Crystal	Symmetry	Case	Functional	Remark	Result
the gas-phase dissociative ionization e⁻ + tBuCOOH → (CH3)3CCO2⁺ (as loosely held pieces) + H + 2 e⁻	-	parent molecule: pivalic acid	CCSD(T)//ωB97X-D3(BJ)	-	minimum energy thermochemically required for the reaction at 0 K 10.42 eV
ZnS	P63mc	I3 (T2) stacking fault on (0001)	PBEsol on r2SCAN geometries	-	potential energy offset for electrons across the fault, cation-face side minus anion-face side -0.016 eV
Si(100)-(2×1) passivated with one H per dimer atom, in which 6.8 H/nm² have been swapped for I	-	removal of one surface atom as SiI4(g), 1.18 nm² cell	HSE06//r2SCAN+rVV10	not checked against measurements; an upper bound	E_removal (easiest site found, any ligands from the surface) 5.08 eV
Ia-3 phase of In2O3 with lutetium incorporated at 3.12% of its indium sites (9.5×10²⁰ dopants per cm³)	-	periodic array of neutral dopants, site beside 6 O, at the undoped r2SCAN lattice, site symmetry 2	r2SCAN	not checked against measurements; another form is close in energy, and other methods may prefer it	⟨d_NN⟩ around Lu 2.202 angstrom; smallest first-neighbour distance around lutetium 2.154 angstrom; longest Lu nearest-neighbor bond length 2.255 angstrom; Lu off-centering distance 0.00 angstrom; avg. NN bond length of the replaced host atom (undoped) 2.189 angstrom; ⟨Δa/a⟩ expected on full cell relaxation 0.042 %
cubic Cu2LiGe	Fm-3m	-	PBEsol + Boltzmann transport	the same calculation in r2SCAN missed its lab check	electron mean free path λ at 295 K, from the ρλ product and the phonon-limited resistivity 13.9 nm; current-weighted average mean free path of electrons at 295 K 15.4 nm
amorphous InGaZnO4 quenched at 3 K/ps	-	O atom (bonded to 3 Ga; 2.90 Å from the defect) at interstitial H (charge -1; as H on metal; nearest metals Zn at 1.7 Å, Zn at 1.9 Å, In at 2.2 Å, Ga at 2.7 Å and Ga at 3.1 Å)	LAK on r2SCAN geometries	such values missed their lab check; a learned potential made the glass; usually not the lowest form at this charge; includes a lasting rearrangement of the glass	¹⁷O quadrupole coupling constant (C_Q) 5.25 MHz
Hf0.5Zr0.5O2:(Ga,F) in the polar Pca2₁ phase, 3.12% cation-site Ga and 1.56% anion-site F	-	stress-free, one quasi-random Zr16Hf15GaO63F cell	r2SCAN+rVV10	-	volume per cation 33.47 Å³; average anion off-centring along the polar direction, relative to the fluorite sites 0.274 angstrom
threefold-coordinated As atom (two Ga neighbors, one Al neighbor, one dangling bond) near the Al2O3/As-terminated GaAs(001) interface	-	1.0 Å into the GaAs from interface 2, the lower As-terminated (001) face of GaAs against Al2O3, total charge 0, reaction: As• + H2 → As-H + H	RPBE	one path at one site in one model; the released atom ends up bonded, not free; not checked against measurements	energy barrier from the initial state to the transition state 0.38 eV
Σ5 (310)[001] symmetric tilt grain boundary in rutile SnO2	-	-	HSE06	not checked against measurements	grain boundary energy 1.179 J m-2
La,Ce-codoped polar orthorhombic (Pca2_1) HfO2 with La on 6.25% and Ce on 3.12% of the cation sites and compensating vacancies on 1.56% of the O sites	-	stress-free, one quasi-random Hf29La2CeO63 cell	PBEsol	not checked against measurements	computed energy band gap (counting any defect levels) 2.07 eV
a-InGaZnO (In:Ga:Zn = 5:1:3)	-	O atom (bonded to 4 In at 2.15 to 2.22 Å) (the highest in coupling of 3 such), defect-free, quenched sample 1	r2SCAN with semicore states	such values missed their lab check; a learned potential made the glass	¹⁷O quadrupole coupling constant (C_Q) 2.62 MHz
surface reaction CH3OH_ads → CH2OH_ads + H_ads on single-crystal Mo(110)	-	-	optB88-vdW//rev-vdW-DF2	the same calculation in rev-vdW-DF2 missed its lab check	forward barrier E_a,fwd, referenced to the adsorbed reactant 0.78 eV; E_TS − E(gas-phase reactant) -0.09 eV